We ran r2SCAN on PrCuSb2 [P4/nmm, no. 129] and found that its mean ε2 over 800–2500 nm (interband only, no Drude term) is 18. We ran r2SCAN+rVV10 on PaOTeI [R3m, no. 160] and found that its enthalpy of formation is -2.06 eV/atom. When ZrMoGa [Imma, no. 74] is calculated with r2SCAN, the calculated bandgap is 0.00 eV. We ran r2SCAN on BaSiO3 (barium metasilicate) [P-1, no. 2] and found that its band gap pressure coefficient is 72.8 meV/GPa, its calculated volume deformation potential of the band gap aV is -4.70 eV, its calculated dE_g^dir/d ln V is -4.76 eV and its bulk modulus −V(∂P/∂V) is 64.5 GPa.